Simulation summary

GaN, pair made of beryllium on the gallium site and a nitrogen vacancy defect, charge +2, atom: Be with 3 N at 1.69 to 1.70 Å, part of the defect; PBEsol ΔSCF on r²SCAN geometries (remark: such values missed their lab check, which had only other elements); Be 1s BE shift referenced to the beryllium-on-gallium defect with charge -1: 1.28 eV